DFT results

* gas-phase dissociation Hf(NMe2)4 → Hf(NMe2)3 + NMe2: PBE0-D3(BJ)//ωB97X-D3(BJ) (remark: not checked against measurements) bond dissociation energy at 0 K 3.95 eV
* the gas-phase dissociation BBr3(py) → BBr3 + pyridine, py: pyridine: PBE0-D3(BJ)//ωB97X-D3(BJ) (remark: not checked against measurements) bond dissociation energy at 0 K 1.28 eV
* gas-phase dissociation InMeCl2 → InMeCl + Cl: PBE0-D3(BJ)//ωB97X-D3(BJ) (remark: not checked against measurements) bond dissociation energy at 0 K 3.88 eV
* dissociation of Sn(O)H into SnH and O in the gas phase: r²SCAN-D4//ωB97X-D3(BJ) (remark: not checked against measurements) bond dissociation energy at 0 K 3.84 eV
* the gas-phase dissociation IrOI2 → IrOI + I: PBE0-D3(BJ)//ωB97X-D3(BJ) (remark: not checked against measurements; includes a large, rough spin-orbit shift; a ground state's spin is unsure) bond dissociation energy at 0 K 2.45 eV
* gas-phase dissociation Ni(MeCp)2 → Ni(MeCp) + MeCp: r²SCAN-D4//ωB97X-D3(BJ) (remark: not checked against measurements) bond dissociation energy at 0 K 3.80 eV
* gas-phase dissociation Et2S2 → CH3CHSSCH2CH3 + H, parent molecule: diethyl disulfide: B2GP-PLYP-D3(BJ)//ωB97X-D3(BJ) (remark: not checked against measurements) bond dissociation energy at 0 K 3.90 eV
* gas-phase dissociation iPr-amd → (CH3)2CHNC(CH3)NC(CH3)2 + H, parent molecule: the neutral radical of the N,N'-diisopropylacetamidinato ligand: B2GP-PLYP-D3(BJ)//ωB97X-D3(BJ) (remark: not checked against measurements) bond dissociation energy at 0 K 1.15 eV
* gas-phase dissociation PMe2 → PMe + CH3: ωB97M-V//ωB97X-D3(BJ) (remark: not checked against measurements) bond dissociation energy at 0 K 2.95 eV
* gas-phase dissociation iPr → C3H6 + H, parent molecule: isopropyl radical: PBE0-D3(BJ)//ωB97X-D3(BJ) (remark: not checked against measurements) bond dissociation energy at 0 K 1.66 eV
* gas-phase dissociation SnMe2(iPr) → SnMe(iPr) + CH3: B2GP-PLYP-D3(BJ)//ωB97X-D3(BJ) (remark: not checked against measurements) bond dissociation energy at 0 K 1.64 eV
* the gas-phase dissociation ZnCl(Me-amd) → Zn(Me-amd) + Cl, Me-amd: N,N'-dimethylacetamidinato: ωB97M-V//ωB97X-D3(BJ) (remark: not checked against measurements) bond dissociation energy at 0 K 4.70 eV
* dissociation of IrFCl2 into IrCl2 and F in the gas phase: CCSD(T)//ωB97X-D3(BJ) (remark: not checked against measurements) bond dissociation energy at 0 K 3.15 eV
* gas-phase dissociation MoOCl(NEtMe) → MoO(NEtMe) + Cl: PBE0-D3(BJ)//ωB97X-D3(BJ) (remark: not checked against measurements; a ground state's spin is unsure) bond dissociation energy at 0 K 4.41 eV
* gas-phase dissociation AlHMeCl → AlMeCl + H: CCSD(T)//ωB97X-D3(BJ) (remark: not checked against measurements) bond dissociation energy at 0 K 3.59 eV
* gas-phase dissociation Mg(thd) → Mg + thd, thd: 2,2,6,6-tetramethyl-3,5-heptanedionato: ωB97M-V//ωB97X-D3(BJ) (remark: not checked against measurements) bond dissociation energy at 0 K 3.17 eV